Ni$_{4}$CoSc$_{4}$Si (P4/m, #83) | DFT-r2SCAN | bulk modulus 120 GPa
Ti$_{5}$BSb$_{3}$ (P6$_{3}$/mcm, #193) | DFT-PBEsol | bulk modulus 132 GPa
AlInK$_{2}$Se$_{4}$ (I$\bar{4}$2m, #121) | r²SCAN+rVV10 | bulk modulus 29 GPa
SbP$_{5}$ (P2/m, #10) | r²SCAN+rVV10 | bulk modulus 28 GPa
AlSc$_{3}$Ca$_{3}$Si$_{2}$ (Fmmm, #69) | DFT-r2SCAN | bulk modulus 48 GPa
RhPO$_{4}$ (rhodium orthophosphate) (Pnma, #62) | DFT-r2SCAN | bulk modulus 109 GPa
La$_{2}$O$_{2}$(CO$_{3}$) (lanthanum dioxide carbonate) (C2/c, #15) | r²SCAN+D4 | bulk modulus 116 GPa
WCu$_{2}$Te$_{4}$ (P$\bar{4}$2c, #112) | r²SCAN+rVV10 | bulk modulus 29 GPa
Cu31Zn6Ga14 (R3m) | DFT-r2SCAN | bulk modulus 133 GPa
ZnCaBa$_{4}$Se$_{2}$O$_{12}$ (R$\bar{3}$m, #166) | DFT-r2SCAN | bulk modulus 127 GPa
Al$_{2}$PtOs$_{3}$ZrHfBa (Pmmn, #59) | DFT-PBEsol | bulk modulus 74 GPa
Ni$_{2}$CoSi$_{6}$ (P$\bar{3}$m1, #164) | DFT-r2SCAN | bulk modulus 182 GPa
CuSc15O16(SeO3)8 (P1) | DFT-r2SCAN | bulk modulus 93 GPa
B4 zinc monoxide | DFT-r2SCAN | bulk modulus 150 GPa [experiment: bulk modulus 143.58 GPa (wurtzite, single crystal, 293 K, adiabatic, Hill average, ultrasonic pulse)]
W4BeB4 (Cmcm) | DFT-PBEsol | bulk modulus 332 GPa
ThSiC$_{2}$ (I$\bar{4}$2d, #122) | DFT-r2SCAN | bulk modulus 167 GPa
Sr3Cd2As2S2 (R-3m) | r²SCAN+rVV10 | bulk modulus 54 GPa
Ta$_{2}$TiC$_{3}$ (P$\bar{3}$m1, #164) | DFT-r2SCAN | bulk modulus 310 GPa
Sn$_{6}$Co$_{3}$NiTe$_{6}$ (R$\bar{3}$, #148) | DFT-r2SCAN | bulk modulus 73 GPa
CsC$_{8}$Te (P$\bar{1}$, #2) | r²SCAN+rVV10 | bulk modulus 61 GPa
Ga$_{4}$ZnBeIr$_{6}$ (P4mm, #99) | DFT-r2SCAN | bulk modulus 251 GPa
MoTe$_{7}$S$_{4}$O$_{27}$F (P1, #1) | r²SCAN+rVV10 | bulk modulus 34 GPa
Au$_{3}$Pd$_{8}$IrSb$_{12}$ (P$\bar{3}$1m, #162) | DFT-r2SCAN | bulk modulus 112 GPa
LiGaO$_{2}$ (lithium metagallate) (I4$_{1}$/amd, #141) | r²SCAN+rVV10 | bulk modulus 151 GPa
BiAu$_{17}$Ag$_{9}$ (Imm2, #44) | DFT-r2SCAN | bulk modulus 128 GPa
Al$_{2}$Zn$_{4}$CuLiO$_{8}$ (Pm, #6) | DFT-r2SCAN | bulk modulus 127 GPa
AlBeMgCuS$_{4}$ (P2$_{1}$/c, #14) | DFT-r2SCAN | bulk modulus 66 GPa
Cr$_{6}$FeMn$_{5}$N$_{12}$ (P4/mmm, #123) | DFT-r2SCAN | bulk modulus 244 GPa
Ni$_{2}$Si (dinickel silicide) (P$\bar{3}$m1, #164) | DFT-r2SCAN | bulk modulus 206 GPa [experiment: Ni2Si (Pbnm, Pnma): bulk modulus 147 GPa (third-order Birch-Murnaghan fit to 75 GPa, X-ray diffraction)]
B$_{3}$AsO$_{6}$ (Pa$\bar{3}$, #205) | DFT-r2SCAN | bulk modulus 14 GPa
ilmenite-type sodium metaniobate (R$\bar{3}$, #148) | DFT-PBEsol | bulk modulus 82 GPa [experiment: NaNbO3 (Pbcm): bulk modulus 157.5 GPa (298 K)]
Bi$_{4}$Nb$_{5}$ (I4/m, #87) | DFT-r2SCAN | bulk modulus 83 GPa